{"formula": "ThCdNAs", "sg": "R-3m", "xc": "r²SCAN+rVV10", "electron band mass [m_e]": 0.34}
{"formula": "PtTe (platinum telluride)", "sg": "R-3m, No. 166", "case": "+1.2% strain applied along the [1-100] axis", "xc": "rVV10", "lowest zone-center optical phonon frequency (negative if imaginary) [1/cm]": 79.40}
{"formula": "RuHf3CN3", "sg": "Pm-3m, No. 221", "xc": "r2SCAN", "lowest zone-center optical phonon frequency (negative if imaginary) [1/cm]": -102.9}
{"formula": "Zn5HgS4Te2", "sg": "R3, No. 146", "case": "strained +1.5% in shear between [11-20] and [0001]", "xc": "LDA", "strain energy per atom [meV per atom]": 0.311, "shear stress τ [GPa]": 0.300}
{"formula": "SnPb3Te4 (tin lead telluride)", "sg": "Pm-3m, No. 221", "xc": "r²SCAN+rVV10", "theoretical energy gap [eV]": 0.20}
{"formula": "Zn6TaV3O16", "sg": "Cm", "xc": "AK13", "remark": "doubtful", "electron band mass [m_e]": 4.56}
{"formula": "PbSnSi2O8", "sg": "Cmmm, No. 65", "xc": "LMBJ", "electron band mass [m_e]": 0.31}
{"formula": "LuAlNb2O8 (lutetium aluminum niobium oxide)", "sg": "Cm, No. 8", "xc": "r2SCAN", "lowest zone-center optical phonon frequency (negative if imaginary) [1/cm]": 86.33}